Computed values

Q: What does TASK give for an O vacancy with added 2 H near the interface of amorphous Al2O3 on amorphous In3GaZn2O8 (2.6 Å into the amorphous In3GaZn2O8 from interface 1) (remark: one site in one model; a metastable level in HSE06; the glass itself may hold the carrier; the passivant doesn't stay bonded at the defect; the defect moves or rebonds away from this site; includes a wider rearrangement of the stack; an unsure charge correction; the same calculation in HSE06 missed its lab check)?
A: The defect level (+4/+3) above E_V of a-In3GaZn2O8 is 0.37 eV.

Q: What does harmonic transition-state theory on optB88-vdW//rev-vdW-DF2 give for the reaction CCHCHCCHCHC* → CCHCHCCHCC* + H* on Rh(211) (remark: the same calculation in rev-vdW-DF2 missed its lab check on barriers)?
A: The log10 of the forward rate constant in s⁻¹ at 200 °C is 0.8, the log10 of the forward rate constant in s⁻¹ at 300 °C is 3.0, the log10 of the forward rate constant in s⁻¹ at 400 °C is 4.6 and the log10 of the backward rate constant in site⁻¹ s⁻¹ at 300 °C and unit coverages is 8.0.

Task: estimate the r2SCAN+rVV10//rev-vdW-DF2 result for the reaction Ru(Me-amd)2* + H* → Ru(Me-amd)* + HMe-amd* on Al-terminated RuAl(100) (HMe-amd: N,N'-dimethylacetamidine, Me-amd: N,N'-dimethylacetamidinate) (remark: the same calculation in rev-vdW-DF2 missed its lab check; only an estimate, as no saddle converged).
Answer: activation energy E_a (reference: reactants adsorbed separately) 2.06 eV

Task: estimate the harmonic transition-state theory on r2SCAN+rVV10//rev-vdW-DF2 result for *SiF2I → *SiFI + *F on t-MoSi2(112) (tetragonal phase, Si-terminated) (remark: the same calculation in rev-vdW-DF2 missed its lab check on barriers; only an estimate, as no saddle converged).
Answer: log10 of the forward rate constant in s⁻¹ at 200 °C 9.0, log10 of the forward rate constant in s⁻¹ at 300 °C 9.6, log10 of the forward rate constant in s⁻¹ at 400 °C 10.0 and log10 of the backward rate constant in site⁻¹ s⁻¹ at 300 °C and unit coverages 7.8

Q: What does B2GP-PLYP-D3(BJ)//ωB97X-D3(BJ) give for the gas-phase ion-pair formation e⁻ + SiF3(OAc) → SiF2(OAc)⁺ + F⁻ + e⁻ (remark: not checked against measurements)?
A: The thermochemical reaction threshold ΔE(0 K) is 10.06 eV.

Q: What does r2SCAN give for S migration by the vacancy mechanism in 4H-SiC (P63mc) (path: the lowest for long-range travel within one plane, on Si's site, paired with a vacancy of Si, charge -2) (remark: a rival form or path lies close; not checked against measurements)?
A: The lowest principal component of the activation elastic dipole tensor, transition state minus the orientation average of the ground state (positive if the crystal expands) is -6.9 eV, the ΔP_2 (ΔP_1 ≤ ΔP_2 ≤ ΔP_3), principal values of the saddle-point elastic dipole minus the orientation-averaged ground-state dipole, positive = expansive is -3.8 eV and the largest principal value of the saddle-point elastic dipole tensor relative to the orientationally averaged ground-state dipole tensor (positive for lattice expansion) is 15.5 eV.

Task: estimate the HSE06-D3(BJ)//r2SCAN+rVV10 result for the reaction [C4H8O]* + Mo(PhEt)2 → [C4H8O]Mo(PhEt)* + PhEt (Mo(PhEt)2 = bis(ethylbenzene)molybdenum) at a full inhibitor layer of butanal (bound by butanal → C4H8O*; 0.9 per nm²) on amorphous Si3N4 film surface with NH2 and NH site densities of 4.3 and 4.3 nm⁻², respectively (cell footprint 1.16 nm²) (remark: not checked against measurements; its edge-sharing tetrahedra may be unusually reactive; one patch of a glass that a learned potential made; the slab has a lower form).
Answer: ΔE_r for forming the adsorbed products from the non-interacting reactants 0.03 eV and reaction energy from the separated reactants to the separated products 1.00 eV

Q: What does HSE06 ΔSCF give for an O atom (bonded to 2 Si at 1.64 to 1.65 Å with an angle of 144°; 1.6 Å from the defect's centre; at the Si/SiO2 interface at the channel's lower face) at a Si dangling bond (backed by two Si and one O) (charge 0; spin moment 1 μB; 0.5 Å into the Si from the Si/SiO2 interface at the channel's lower face) in a stack of Al-doped HfO2/SiO2/Si(001) (remark: atoms' shifts narrowly missed their lab check; one small model of the interface; the mean of any spin-split line)?
A: The O 1s chemical shift relative to the same atom in the absence of the defect is -0.09 eV.